r2SCAN run on Zn2RhO4 (space group P4122, No. 91) finished: Zn 3d partial density of states at the Fermi level per eV per Zn atom = 0.027, Rh 4d partial density of states at the Fermi level per eV per Rh atom = 0.57, O 2p partial density of states at the Fermi level per eV per O atom = 0.12
r2SCAN+rVV10 run on AuAsSe (space group P21/c, No. 14) finished: effective mass of holes at an angle of 3° to [10−1] = 0.31 mₑ, hole effective mass along b = 0.64 mₑ, effective mass of holes at an angle of 3° to [101] = 1.2 mₑ
r2SCAN run on Zr3Sn (space group Pmmn, No. 59) finished: reflectivity for light of wavelength 450 nm = 51 %, reflectivity for light of wavelength 550 nm = 54 %, reflectivity for light of wavelength 633 nm = 54 %, reflectivity for light of wavelength 650 nm = 54 %
r2SCAN run on TaCrGe (space group Pnma, No. 62) finished: occupation n_5d per Ta atom = 4.1, occupied Ta 5d band center relative to the Fermi level = -2.72 eV, occupation n_3d per Cr atom = 5.1, occupied Cr 3d band center relative to the Fermi level = -2.32 eV, occupation n_4s per Ge atom = 1.3, occupied Ge 4s band center relative to the Fermi level = -10.13 eV
r2SCAN run on Rh4CuAl3 (space group Pmmm, No. 47) finished: L* value = 79, colour parameter a* = -1, color parameter b* = 4, chroma C* = 4
r2SCAN run on Zr2N2Te (space group Immm) finished: me* along b = 0.31 mₑ, electron effective mass along a = 0.32 mₑ
r2SCAN run on Pt2CuB2 (space group I4/mmm, No. 139) finished: average atomic basin volume of platinum from Bader analysis = 17.4 Å^3, average atomic basin volume of copper from Bader analysis = 11.2 Å^3, average atomic basin volume of boron from Bader analysis = 5.7 Å^3
r2SCAN run on AgSnO(AsO4) (space group C2/c, No. 15) finished: bulk/shear modulus ratio = 2.71, P-wave velocity VP = 5.00 km/s, S-wave velocity VS = 2.49 km/s, vm = 2.79 km/s, ΘD = 352 K, κ_min = 1.0 W m⁻¹ K⁻¹